Calculated properties

A sheet of WReSe2S2 was studied in PET-OMat-S (machine-learned potential) (remark: doubtful: the cell and its end members may not have kept one structure), where its mixing energy relative to isostructural WReS4 and WReSe4 sheets equals -6.319 meV atom⁻¹.